the gas-phase dissociative ionization e⁻ + SiH2(CO) → SiH2⁺ + CO + 2 e⁻ by CCSD(T)//ωB97X-D3(BJ) (remark: not checked against measurements) → thermochemical threshold at 0 K 10.03 eV